1. Nb3Ir [Pm-3n], Mn substituting for Ir, 1 in 8: HSE12s mean density of states in a window of roughly ±0.4 eV centred on EF 0.439 states/eV per atom